We ran r2SCAN molecular dynamics on the recoil ejection of TiCl from the surface of Cl-modified TiN(100) (2.8 Cl nm⁻² added to the bare surface) (kick along the outward normal to the group TiCl as a whole, which has 5 Ti-N bonds to the surface and whose Ti lies 2.31 Å below the highest atom, 0.71 nm² cell at 0 K) (remark: not checked against measurements) and found that its estimated outward translational kinetic energy of emitted TiCl far from the surface, given a recoil of 8.573 eV is 0.23 eV, its estimated outward translational kinetic energy of emitted TiCl far from the surface, given a recoil of 9.045 eV is 0.58 eV and its estimated outward translational kinetic energy of emitted TiCl far from the surface, given a recoil of 11.63 eV is 3.09 eV.